crystal	system	functional	remark	core-level Hf 4f7/2 binding-energy shift (relative to the substrate's own line) [eV]	initial-state part of the Hf 4f7/2 shift (relative to the substrate's own line) [eV]	final-state (screening) part of the Hf 4f7/2 shift (relative to the substrate's own line) [eV]
F-terminated monoclinic HfO2(001) (7.6 bridging F/nm²)	surface Hf atom (bonded to 4 O, 2 F and H; 1.1 Å below the adsorbate-free surface's top heavy atom) beside intact adsorbed GeH4, adsorbed at an areal density of 0.95/nm²	r²SCAN ΔSCF on r²SCAN+rVV10 geometries	its lab check passed, but had no case like this; one of several forms of this termination; the surface is metastable, as it has a lower form; less sure for a transition metal in a compound	0.12	-0.14	0.26